Calculated properties

According to r²SCAN on r²SCAN+rVV10 geometries, a surface O atom (bonded to H and 3 Hf; donating an H bond to S; 1.3 Å below the adsorbate-free surface's top heavy atom) beside reacted H2S (split into SH (on Hf) and H (on O)) on hydroxylated monoclinic HfO2(-111), with 2.3 terminal OH, 2.3 bridging OH and 2.3 H2O per nm² (coverage 0.76 per nm²) (remark: other products may be lower) has a Bader effective charge of oxygen in the ground state of -1.36 e and an O Bader charge (core-hole state, incl. hole charge) of -0.90 e.